r2SCAN with HSE06 band edges run on Hf3Bi gate on amorphous ZrO2 (remark: a learned potential made the glass; doubtful) finished: hole barrier = 4.28 eV
r2SCAN+rVV10 with HSE06 band edges run on C2 Ni5Ge3(001) on Pmc21 InGaN2(010) [wurtzite (10-10)] (remark: this method failed a lab check: a barrier's change between two metals on one substrate) finished: electron barrier = 0.192 eV, hole barrier = 1.40 eV
r2SCAN+rVV10 run on P63/mmc Zr2InN(0001) on Fm-3m Au(111) finished: work of separation = 4.02 J/m², shortest distance across = 2.71 Å, contact potential = -0.570 eV
r2SCAN+rVV10 run on Li(100) [Im-3m]/ZrS(001) [P4/nmm] junction, fit 2 finished: work of separation = 0.768 J/m², shortest distance across = 2.21 Å, contact potential = -0.403 eV
r2SCAN+rVV10 run on CaCl2(100) [Pnnm]/CuGaSe2(101) [I-42d] junction, fit 2 finished: work of separation = 0.438 J/m², shortest distance across = 2.29 Å, interface dipole = 0.977 eV
r2SCAN+rVV10 run on PtTeSe on HfS2 finished: binding energy = 14.3 meV/Å², spacing = 3.34 Å, interface dipole = -0.00556 eV
r²SCAN run on YAlTe3 (Pnma) finished: energy of formation = -1.01 eV/atom
r²SCAN run on Cd2SeTe(110) contacted by Sb finished: interface energy = 0.548 J/m²
r2SCAN+rVV10 with HSE06 band edges run on 1L-MoSeS/1L-WSe2 (remark: this method failed a lab check: barrier for holes) finished: hole barrier from the lower sheet into the upper = 1.02 eV
r2SCAN+rVV10 with HSE06 band edges run on film of BeTe(110) [F-43m] on Ba2ZnN2(001) [I4/mmm] finished: valence offset (film less substrate) = -1.59 eV, conduction offset (film less substrate) = -0.393 eV
r2SCAN+rVV10 with HSE06 band edges run on film of AlO2H(100) [Pnma] on Al5C3N(0001) [P63/mmc] finished: valence offset (film less substrate) = -3.91 eV, conduction offset (film less substrate) = 1.64 eV
r2SCAN+rVV10 run on Pd3Sn(100) [Pm-3m]/InGaAs2(100) [P-4m2] [zincblende (110)] junction (remark: this method failed a lab check: work of separation) finished: work of separation = 2.36 J/m²